Simulation summary

compound; symmetry; case; functional; remark; result
ordered W0.6Mo0.4Si2; No. 139; -; r2SCAN+SOC; -; average DOS within approximately ±0.4 eV of the Fermi level 0.100 states/eV per atom
L12 Rh3Ta; No. 221; In_Ta, 1 of 8 replaced; HSE06; -; average DOS within approximately ±0.4 eV of the Fermi level 0.391 states/eV per atom
Hf4Mn; No. 87; V_Hf^0, supercell of 25 atoms; MS0; -; average DOS within approximately ±0.4 eV of the Fermi level 0.881 states/eV per atom
HfN5NbZr3; No. 107; Nb_Hf^0, supercell of 50 atoms; r²SCAN; doubtful: the cells may differ in a second way, such as a distortion that only some of them made, so their differences needn't come from the stated change; average DOS within approximately ±0.4 eV of the Fermi level 0.320 states/eV per atom
Te2Ti; No. 166; V_Ti^0, supercell of 36 atoms; r2SCAN+D3(BJ); -; average DOS within approximately ±0.4 eV of the Fermi level 0.425 states/eV per atom
rock-salt NTi; No. 225; Li_Ti, 1 of 16 replaced; r²SCAN; -; average DOS within approximately ±0.4 eV of the Fermi level 0.390 states/eV per atom
ordered SrPtSb1.5As0.5; No. 38; -; BEEF-vdW; -; average DOS within approximately ±0.4 eV of the Fermi level 0.373 states/eV per atom
CHf2N; No. 160; C_i^0, supercell of 28 atoms; r²SCAN; -; average DOS within approximately ±0.4 eV of the Fermi level 0.270 states/eV per atom
ordered Hf0.25Zr0.75TiN; No. 6; O_N (next to 5 Ti and 1 Zr), 1 of 8 replaced; r²SCAN; -; average DOS within approximately ±0.4 eV of the Fermi level 0.475 states/eV per atom
AgMgPdPt; No. 47; Ag_Pt^0, supercell of 32 atoms; rev-vdW-DF2; -; average DOS within approximately ±0.4 eV of the Fermi level 0.376 states/eV per atom
L12 InPt3; No. 221; Pb_In, x_Pb = 25%; HSE06; -; average DOS within approximately ±0.4 eV of the Fermi level 0.516 states/eV per atom
PtTe2; P-3m1; -; rSCAN; -; average DOS within approximately ±0.4 eV of the Fermi level 0.360 states/eV per atom
AgSn5Sr2; No. 107; V_Sn^0 (8-fold site), supercell of 32 atoms; r²SCAN; -; average DOS within approximately ±0.4 eV of the Fermi level 0.393 states/eV per atom
Ag2GaSnSr; No. 107; -; vdW-DF-C09; -; average DOS within approximately ±0.4 eV of the Fermi level 0.427 states/eV per atom
NbFe2Pd9; P4/mmm; neutral Fe-on-Pd antisite (site 2 of 4), 48-atom cell; r²SCAN; not the ground state; "average DOS within approximately ±0.4 eV of the Fermi level 0.603 states/eV per atom; spin polarization around the Fermi energy -42.24 %; net spin magnetisation per cell 38.92 Bohr magnetons; maximum local spin moment 3.550 Bohr magnetons"
BaIn2Sb; No. 99; -; LDA; -; average DOS within approximately ±0.4 eV of the Fermi level 0.299 states/eV per atom
MnPt3O6; Cmmm; neutral O vacancy (3-fold site), 30-atom cell; PBEsol; "not the ground state; doubtful: the moment doesn't fit the electron count, so bands are partly filled on this k-mesh"; "average DOS within approximately ±0.4 eV of the Fermi level 0.243 states/eV per atom; spin polarization around the Fermi energy 22.94 %; net spin magnetisation per cell 13.38 Bohr magnetons; maximum local spin moment 4.189 Bohr magnetons"
Ca2CoN2Ni; No. 47; Os_Co, 1 of 4 replaced; PBEsol; doubtful; "average DOS within approximately ±0.4 eV of the Fermi level 0.538 states/eV per atom; spin polarization around the Fermi energy -13.03 %; net spin magnetisation per cell 0.316 Bohr magnetons; maximum local spin moment 0.887 Bohr magnetons"
GePd2Sc2; No. 15; Cu_Pd, 1 of 12 replaced; PBEsol; -; average DOS within approximately ±0.4 eV of the Fermi level 0.571 states/eV per atom
AlB2-type B2Y; No. 191; -; PBEsol; -; "average DOS within approximately ±0.4 eV of the Fermi level 0.342 states/eV per atom; isotropic shear modulus μ (Hill approximation) 160.0 GPa; modulus of elasticity (Hill average) 366.9 GPa; second-order elastic constant C11 379.9 GPa; second-order elastic constant C12 49.79 GPa; second-order elastic constant C13 86.64 GPa"
GaGeMn; No. 129; Cu_Ge, 1 of 8 replaced; PBEsol; -; "average DOS within approximately ±0.4 eV of the Fermi level 0.436 states/eV per atom; spin polarization around the Fermi energy -21.61 %; maximum local spin moment 2.014 Bohr magnetons"
Al4Pt3Rh; No. 146; Ir_Pt, 1 of 12 replaced; PBEsol; -; average DOS within approximately ±0.4 eV of the Fermi level 0.428 states/eV per atom
Mg3LaAl8; P3; neutral Al vacancy (site 1 of 4), 36-atom cell; LDA+SOC; -; average DOS within approximately ±0.4 eV of the Fermi level 0.462 states/eV per atom
La5Pb3Sb; No. 193; V_Pb^0, supercell of 36 atoms; HSE03; -; average DOS within approximately ±0.4 eV of the Fermi level 0.710 states/eV per atom
AlLa; No. 63; -; rev-vdW-DF2; -; average DOS within approximately ±0.4 eV of the Fermi level 0.752 states/eV per atom
PtS3SnTe; No. 156; -; mBEEF; doubtful; average DOS within approximately ±0.4 eV of the Fermi level 0.241 states/eV per atom
Pd9TaZn2; No. 123; Ta_Zn^0, supercell of 48 atoms; PBEsol; -; average DOS within approximately ±0.4 eV of the Fermi level 0.633 states/eV per atom
ordered Ta0.375Nb0.625; No. 123; V_Ta^0 (site 2 of 2), supercell of 32 atoms; HSE12s; -; average DOS within approximately ±0.4 eV of the Fermi level 1.182 states/eV per atom
GeNbPt; No. 187; V_Nb^0, supercell of 36 atoms; HISS; -; average DOS within approximately ±0.4 eV of the Fermi level 0.392 states/eV per atom
C3HfTi5; No. 12; -; mBEEF; -; average DOS within approximately ±0.4 eV of the Fermi level 0.627 states/eV per atom
HfNb2S8Sn; No. 10; Sn_Nb^0 (site 1 of 2), supercell of 24 atoms; MS-B86bl; -; average DOS within approximately ±0.4 eV of the Fermi level 0.369 states/eV per atom
ordered In0.25Al0.75BAs2; No. 8; O_As (site 7 of 8), 1 of 24 replaced; r²SCAN; -; average DOS within approximately ±0.4 eV of the Fermi level 0.088 states/eV per atom